Compound, Case, Functional, Remark, Change in adsorption energy from the clean surface (positive if weaker) [eV]
SiH3SiH2SiH2 on Si-terminated Mo3Si(110) with 8.9 preadsorbed Si atoms per nm², surface cell area 1.35 nm², optB88-vdW//rev-vdW-DF2, the same calculation in rev-vdW-DF2 missed its lab check on clean surfaces; an adsorbate has partly split, 0.88
N2H4 on EtCp-precovered Ir(111) (1.2 EtCp/nm²), surface cell area 1.61 nm², RPBE//rev-vdW-DF2, the same calculation in rev-vdW-DF2 missed its lab check on clean surfaces; the clean surface's cell may differ in width, 0.12
(CH3)2NNH2 on Cp-precovered Ru(0001) (1.9 Cp/nm²), surface cell area 1.59 nm², RPBE//rev-vdW-DF2, the same calculation in rev-vdW-DF2 missed its lab check on clean surfaces; the clean surface's cell may differ in width, 0.72
CH2 adsorbed on Si-terminated PtSi(011) (axes b < a < c) precovered with 3.8 CH3 per nm², surface cell area 1.58 nm², RPBE//rev-vdW-DF2, the same calculation in rev-vdW-DF2 missed its lab check on clean surfaces; an adsorbed state may be short-lived, 0.02